* LuSi (Cmcm, #63), off-stoichiometric, +0.2 at.% Si: PBEsol + dilute-defect thermodynamics (remark: the same calculation in r2SCAN missed its lab check on diffusion in compounds) effective activation energy for diffusion via Lu vacancies along the b axis at 300 °C (formation + migration) 3.91 eV, apparent activation energy for b-axis diffusion at 300 °C, Lu interstitial mechanism, formation plus migration 9.38 eV, apparent activation energy for b-axis diffusion at 300 °C, Si interstitial mechanism, formation plus migration 3.45 eV